Computed values

Calculations on IrNb2Ti3 [#166] (on the lattice of Zr2Ti3Ir) with HISS yield an electronic DOS in a window of about ±0.2 eV centered on the Fermi energy of 0.544 states/eV per atom. Calculations on N4RuTa3 [#164] (on the lattice of Mo3RuN4) with PBEsol yield an electronic DOS in a window of about ±0.2 eV centered on the Fermi energy of 0.459 states/eV per atom.